First-principles data

When vanadium at the Ga position in GaLaO₅Sr₂ in Fmmm is calculated with r2SCAN with HSE06 band edges, the emission FWHM at 300 K for electron capture in charge state +2 is 0.75 eV.
We ran r²SCAN on Si and Zn on each other's sites in BaZnSiO4 in P63 (charge: 0) and found that its antisite pair formation energy (nearby sites) is 2.17 eV.
When EuF₁₂Sb₂ in C2 is calculated with r2SCAN+rVV10, the m(Eu) is 6.67 μ_B.
When a dilute Mg solute in B82-AlZr₂ is calculated with r²SCAN (remark: it replaces Zr), the enthalpy of dissolution per solute atom at saturation is 0.26 eV and the misfit volume ΔV is -2.1 Å³ per solute atom.
When BrGa in C2/m is calculated with r2SCAN+rVV10, the dNN(Ga–Ga) is 2.45 Å and the minimum gallium–bromine bond distance d_min is 2.55 Å.
When Sb at the Sn position (SbSn) in NiSnZr half-Heusler is calculated with HSE06 (remark: further charges may be stable), the (+1/0) CTL above the VBM is 0.57 eV and the (+1/0) CTL below the CBM is 0.01 eV.
We ran r²SCAN on the (310) surface of Mg13Al14 in Im-3m (ending in Mg over Mg2Al2) and found that its surface energy σ is 0.78 J/m².
When the (10-1) surface of BaNbF7 in P21/m (ending in F over 2 F) is calculated with r²SCAN, the energy of filled surface states above the top of the valence band is 0.42 eV and the mean in-plane tensile surface stress is 0.3 N/m.